{"formula": "GaAs", "sg": "F-43m", "case": "C dopant on the As sublattice at the Ga-core Lomer dislocation (pure edge), Burgers vector 1/2⟨110⟩, line along ⟨110⟩, glide plane (001), core structure: 5/7 ring, one defect per 16.0 Å of line", "xc": "DFT-r2SCAN", "remark": "the crystal between the cell's cores is strongly sheared", "nearest-neighbour distance of C in the bulk, charge state -1 [Å]": 2.04, "Löwdin charge of C in the bulk, charge state -1 [e]": -0.75}